Calculated properties

Within PBE0-D3(BJ)//ωB97X-D3(BJ), gaseous Rh(CH3CH2O)Cl2 is found to have a ΔE(singlet → triplet) of 2.5 kJ mol⁻¹.
Within ωB97M-V//ωB97X-D3(BJ), gaseous RhCl3(CO)2 is found to have a ΔE(singlet → triplet) of 40.0 kJ mol⁻¹.